DFT results

| Formula | Symmetry | Theory | K_0 [GPa] | experimental value |
|---|---|---|---|---|
| InBP2 | R3m | PET-OMAD-S (machine-learned potential) | 88 | - |
| W3Ni | Pm-3m | PET-OMat-S (machine-learned potential) | 282 | - |
| TiTaMoAl | P4mm | r2SCAN | 168 | - |
| BaSrMo₂O₈ | I4̄ | PET-OMAD-S (machine-learned potential) | 64 | - |
| palladinite (palladium monoxide) | - | PBEsol | 184 | - |
| L12 ScPd₃ | - | PBEsol | 169 | - |
| ZrWN | P3m1 | PBEsol | 247 | - |
| TiAgAl₂ | I4̄m2 | SevenNet-0 (machine-learned potential) | 91 | - |
| Zr2NbCN2 | P3m1 | PET-OMAD-S (machine-learned potential) | 247 | - |
| MgBeSe₂ | P3m1 | PET-OMAD-S (machine-learned potential) | 57 | - |
| boron antimonide | F4̄3m | LDA | 111 | - |
| LaTe | P63/mmc | PBEsol | 59 | LaTe (Fm-3m): bulk modulus 60.6 GPa |